compound  symmetry  system  method  remark  surface energy [J/m²]  measured
(0 1 0)-oriented AgBiO2 surface  No. 12  3.5 Å thick  DFT (PBEsol)  -  0.27  -
(11-20)-oriented AuAg surface  No. 166  4.4 Å thick  DFT (PBE)  -  0.91  -
(0 1 0)-oriented TiSi surface  No. 65  8.4 Å thick  WC  doubtful: it includes the strain energy of another functional's geometry  1.36  -
(0 0 1)-oriented fcc Zn surface  -  5.8 Å thick  DFT (PBE)  doubtful: it includes the strain energy of another functional's geometry  0.78  Zn (phase not stated): mean surface energy = 0.83 J/m² (at the melting point)
(1 0 0)-oriented CoCu surface  No. 12  8.1 Å thick  AM05  doubtful: it includes the strain energy of another functional's geometry  2.42  -
FeSb2  Pnnm  (010) surface, 9.6 Å film  r2SCAN meta-GGA  doubtful: it includes the strain energy of another functional's geometry  1.11  -
(0 0 1)-oriented TiTa2Si6 surface  No. 21  13.1 Å thick  vdW-DF2  doubtful: it includes the strain energy of another functional's geometry  1.93  -
(11-20)-oriented AuPdSn2 surface  No. 164  8.5 Å thick  DFT (PBE)  -  0.78  -
(0 1 0)-oriented Mg2SiO4 surface  No. 55  4.4 Å thick  MACE-MPA-0 (machine-learned potential)  -  1.60  -
(1 0 0)-oriented InGa2Sb3 surface  No. 119  6.6 Å thick  r2SCAN meta-GGA  -  0.54  -
LiMg2  R32  (10-10) surface, 6.3 Å film  MEAM (force field)  -  0.66  -
(11-20)-oriented ordered Ta0.5Nb0.5C surface  No. 187  6.0 Å thick  DFT (PBEsol)  -  2.74  -
(0 0 1)-oriented Al2Cu surface  No. 71  12.4 Å thick  r²SCAN+D3(BJ)  doubtful: it includes the strain energy of another functional's geometry  1.33  -
(1 0 0)-oriented PdNiGe2 surface  No. 31  5.3 Å thick  DFT (PBEsol)  doubtful: it includes the strain energy of another functional's geometry  1.32  -
(11-20)-oriented ordered Sr0.5Ca0.5O surface  No. 187  5.1 Å thick  DFT (PBE)  doubtful: it includes the strain energy of another functional's geometry  1.16  -
(0 0 1)-oriented BiGaO3 surface  No. 12  20.7 Å thick  DFT (PBEsol)  doubtful: it includes the strain energy of another functional's geometry  0.43  -